Crystal  Case  Method  Remark  Thermochemical threshold energy at 0 K [eV]
the gas-phase ion-pair formation e⁻ + SbH(iPr)2 → Sb(iPr)2⁺ + H⁻ + e⁻  -  B2GP-PLYP-D3(BJ)//ωB97X-D3(BJ)  not checked against measurements  9.32
gas-phase dissociative ionization e⁻ + CrO2(NEtMe)2 → CrO(NEtMe)2⁺ + O + 2 e⁻  -  B2GP-PLYP-D3(BJ)//ωB97X-D3(BJ)  not checked against measurements; the double hybrid and the other functionals disagree  14.36
gas-phase ion-pair formation e⁻ + CoCp(C2Me2) → Co(C2Me2)⁺ + Cp⁻ + e⁻  C2Me2: 2-butyne  B2GP-PLYP-D3(BJ)//ωB97X-D3(BJ)  not checked against measurements; a ground state's spin is unsure; spin-contaminated  7.57
gas-phase dissociative electron attachment e⁻ + Cu(dmae)2 → Cu(dmae) + dmae⁻  dmae: 2-dimethylaminoethoxo  r²SCAN-D4//ωB97X-D3(BJ)  not checked against measurements  2.25
gas-phase dissociative ionization e⁻ + YCl2(OSiMe3) → YCl2 + OSiMe3⁺ (rearranged) + 2 e⁻  -  B2GP-PLYP-D3(BJ)//ωB97X-D3(BJ)  not checked against measurements  11.76
gas-phase dissociative ionization e⁻ + RhCp(vtms)(CO) → RhCp(vtms) + CO⁺ + 2 e⁻  vtms: vinyltrimethylsilane  r²SCAN-D4//ωB97X-D3(BJ)  not checked against measurements  15.85
the gas-phase dissociative ionization e⁻ + As(NH2)(NHtBu)2 → As(NH2)(NHtBu)⁺ + NHtBu + 2 e⁻  -  ωB97M-V//ωB97X-D3(BJ)  not checked against measurements  8.66
the gas-phase dissociative ionization e⁻ + Sb(OH)(OiPr)2 → Sb(OH)(OiPr) + OiPr⁺ (rearranged) + 2 e⁻  -  ωB97M-V//ωB97X-D3(BJ)  not checked against measurements  8.93
gas-phase dissociative ionization e⁻ + Ta(NtBu)Br → Ta(NtBu)⁺ + Br + 2 e⁻  -  CCSD(T)//ωB97X-D3(BJ)  not checked against measurements; a ground state's spin is unsure  10.73
gas-phase dissociative ionization e⁻ + Zr(OMe)3(OSiMe3) → Zr(OMe)3⁺ + OSiMe3 + 2 e⁻  -  PBE0-D3(BJ)//ωB97X-D3(BJ)  not checked against measurements  11.38
gas-phase dissociative ionization e⁻ + La(OH)(OEt)2 → La(OH)(OEt)⁺ + OEt + 2 e⁻  -  r²SCAN-D4//ωB97X-D3(BJ)  not checked against measurements; a structure keeps a stray imaginary mode  9.19
gas-phase dissociative electron attachment e⁻ + Sc(iPr)Cl2 → Sc(iPr)Cl⁻ (rearranged) + Cl  -  ωB97M-V//ωB97X-D3(BJ)  not checked against measurements  4.44
the gas-phase ion-pair formation e⁻ + YCp2(SiH3) → YCp2⁺ + SiH3⁻ + e⁻  -  B2GP-PLYP-D3(BJ)//ωB97X-D3(BJ)  not checked against measurements  6.34
gas-phase dissociative electron attachment e⁻ + Mg(EtCp)(NH2) → Mg(NH2) + EtCp⁻  -  CCSD(T)//ωB97X-D3(BJ)  not checked against measurements  1.85
the gas-phase ion-pair formation e⁻ + GeMe3(NMe2) → GeMe3⁻ + NMe2⁺ (rearranged) + e⁻  -  r²SCAN-D4//ωB97X-D3(BJ)  not checked against measurements  7.80
the gas-phase dissociative ionization e⁻ + Co(acac)(CO) → Co(acac) + CO⁺ + 2 e⁻  acac: acetylacetonato  PBE0-D3(BJ)//ωB97X-D3(BJ)  not checked against measurements  15.93
the gas-phase dissociative ionization e⁻ + CoFCl(tmeda) → CoFCl + tmeda⁺ + 2 e⁻  tmeda: tetramethylethylenediamine  B2GP-PLYP-D3(BJ)//ωB97X-D3(BJ)  not checked against measurements  9.37
gas-phase dissociative ionization e⁻ + Rh(NH2)(chd) → Rh(NH2)⁺ + chd + 2 e⁻  chd: 1,3-cyclohexadiene  CCSD(T)//ωB97X-D3(BJ)  not checked against measurements; a large triples correction  10.85
gas-phase dissociative electron attachment e⁻ + SeH(NEt2) → Se(NEt2) + H⁻  -  PBE0-D3(BJ)//ωB97X-D3(BJ)  not checked against measurements  2.01
gas-phase ion-pair formation e⁻ + ZrCl3(NMe2) → ZrCl3⁻ + NMe2⁺ (rearranged) + e⁻  -  CCSD(T)//ωB97X-D3(BJ)  not checked against measurements; a ground state's spin is unsure  8.27
the gas-phase dissociative electron attachment e⁻ + TeH(NEt2) → Te(NEt2) + H⁻  -  B2GP-PLYP-D3(BJ)//ωB97X-D3(BJ)  not checked against measurements  1.86
gas-phase dissociative ionization e⁻ + Mg(NMe2) → Mg + NMe2⁺ (rearranged) + 2 e⁻  -  CCSD(T)//ωB97X-D3(BJ)  not checked against measurements  7.04
gas-phase ion-pair formation e⁻ + SiCl(NMe2) → SiCl⁻ + NMe2⁺ (rearranged) + e⁻  -  ωB97M-V//ωB97X-D3(BJ)  not checked against measurements  8.72
gas-phase dissociative ionization e⁻ + BMe2(hfac) → BMe2⁺ + hfac + 2 e⁻  hfac: hexafluoroacetylacetonato  PBE0-D3(BJ)//ωB97X-D3(BJ)  not checked against measurements  11.59